Calculated properties

Tungsten on the titanium site in tetragonal BaTiO₃ (space group P4mm, no. 99) was studied in DD-RSH-CAM (remark: the perfect host is probably unstable at 0 K), where its full width at half maximum of the emission band at 300 K for hole capture at charge +1 equals 0.74 eV.
Within harmonic transition-state theory on rev-vdW-DF2, the dissociation of adsorbed W(CH₃) into adsorbed W and adsorbed CH₃ on the Si-terminated (112) surface of tetragonal WSi₂ (remark: this method missed its lab check on barriers; the saddle has no imaginary mode on a rigid slab; an earlier saddle may be higher) is found to have a base-10 logarithm of the forward reaction rate constant in s⁻¹ at 200 °C of 7.6, a base-10 logarithm of the forward reaction rate constant in s⁻¹ at 300 °C of 8.3, a base-10 logarithm of the forward reaction rate constant in s⁻¹ at 400 °C of 8.8 and a log10 of the site-normalized backward rate constant in s⁻¹ at unit coverages, 300 °C of 9.6.
the gas-phase ligand-exchange reaction HfCl₄ + AlH(CH₃)₂ → HfHCl₃ + Al(CH₃)₂Cl was studied in collision-limit rate theory on r2SCAN-D4//ωB97X-D3(BJ) (remark: not checked against measurements; no saddle was found, and the real rate may be far lower), where its decadic logarithm of an upper limit on the reaction rate constant in cm³ per molecule per second at 100 °C in the high-pressure limit equals -12.8, its decadic logarithm of an upper limit on the reaction rate constant in cm³ per molecule per second at 200 °C in the high-pressure limit equals -11.9, its decadic logarithm of an upper limit on the reaction rate constant in cm³ per molecule per second at 300 °C in the high-pressure limit equals -11.3 and its decadic logarithm of an upper limit on the reaction rate constant in cm³ per molecule per second at 400 °C in the high-pressure limit equals -10.9.
C (space group Fd3̄m, no. 227) ((111)[112̄] shear at a constant hydrostatic pressure of 8 GPa, other stress components relaxed, stress and strain relative to the hydrostatic state) was studied in r2SCAN, where its volume strain εV under 1.4% applied shear strain equals 0.0 %, its volume strain εV under 3.5% applied shear strain equals 0.0 %, its volume strain εV under 7% applied shear strain equals 0.1 %, its volume strain εV under 10.5% applied shear strain equals 0.2 %, its volume strain εV under 14% applied shear strain equals 0.4 % and its volume strain εV under 17.5% applied shear strain equals 0.6 %.
Within DD-PBE0, a substitutional nitrogen impurity (N_O) in amorphous In-Ga-Zn-O of composition In:Ga:Zn = 4:1:1 (fourfold-coordinated O site, originally 2.00 Å from Ga, 2.07 Å from Zn, 2.27 and 2.30 Å from two In) (remark: a learned potential made the glass; not checked against measurements, and a related check on crystals missed; one site in one model) is found to have an energy change on filling the oxygen vacancy from ½N₂ (charge +2 before and -1 after, Fermi level at the conduction band edge, negative if favourable) of 1.39 eV.
Within RPBE on rescaled r2SCAN geometries, a freestanding 0.63 nm thick membrane with (100) surface orientation, made of Mo (space group Im3̄m, no. 229) (thickness: 4 atomic layers, top-side adsorbate: ordered F at 10.1 atoms/nm², temperature: 300 K, transport direction: [011]) (remark: not checked against measurements; for the clean film: functionals differ widely on its moments) is found to have a G_bal/G_bal,clean along the same crystal direction of 0.633.
The reaction N-Hf(NMe2)3* + NH3 → N-Hf(NH2)(NMe2)2* + HNMe2 (co-reactant's ligand exchange; following N-H* + Hf(NMe2)4 → N-Hf(NMe2)3* + HNMe2; the grafted Hf is bonded to one NH and one NH2 of the surface) on β-Si₃N₄(0001) substrate with reactive-site densities of 6.0 NH₂/nm² and 6.0 NH/nm² (1.50 nm² simulation cell) was studied in transition-state theory on RPBE//r2SCAN+rVV10 (remark: r2SCAN+rVV10 missed its lab check on barriers), where its log10 of the number of barrier crossings per second per free site from the gas at 1 Torr, 100 °C equals -4.0, its log10 of the number of barrier crossings per second per free site from the gas at 1 Torr, 200 °C equals -2.7, its log10 of the number of barrier crossings per second per free site from the gas at 1 Torr, 300 °C equals -1.8, its log10 of the number of barrier crossings per second per free site from the gas at 1 Torr, 400 °C equals -1.2, its base-10 logarithm of the rate constant (s⁻¹) at 100 °C, with the adsorbed state as the initial state equals 4.0 and its base-10 logarithm of the rate constant (s⁻¹) at 200 °C, with the adsorbed state as the initial state equals 5.8.
a shorted MIM capacitor with a wurtzite ZnO(0001) dielectric and Au(111) electrodes (single-domain film of 8 cation layers, abrupt interfaces, fcc-Au coherently strained to the film) was studied in self-consistent HSE06 on r2SCAN+rVV10 geometries (remark: not checked against measurements; an electrode reconstructed; carriers spilled into the film in r2SCAN+rVV10, so barriers and fields reflect a pinned band edge, not the interface; a hybrid is unreliable in the metal), where its E⊥ in the film (normal to the film plane, negative if opposing P) equals -3.9 MV/cm.